Formula  Symmetry  System  Functional  ΔE_f [eV/atom]  measured
MgZn₆O₇  R3  -  HSE06  -1.70  -
half-Heusler HfRuSb  -  -  r2SCAN  -0.60  -
CaNi₇O₁₄  P3̄  -  r2SCAN+U+rVV10  -0.96  -
CuMg31Ti7NbN32  P1  -  r2SCANh  -1.14  -
α-AgVO3  C2/c  -  r2SCAN+U  -1.73  -
K₂CuAlF₆  Fm3̄m  -  r2SCAN+rVV10  -3.06  -
Zn2Fe3RhO8  Cm  -  r2SCAN+U  -1.57  -
Y₄ZrAlSi₂  C2/m  without spin polarization  r2SCAN  -0.63  -
Nd₃AsSe₃  R3c  -  r2SCAN+rVV10  -2.10  -
K₂MgSnO₄  P2/c  -  HSE06  -1.88  -
LaMg2TaN4  I-42m  -  r2SCAN  -1.33  -
CaTi2O4-type FeCr₂O₄  -  -  r2SCAN+U  -2.05  FeCr2O4 (Fd-3m): formation enthalpy = -1461.5 kJ/mol (298 K)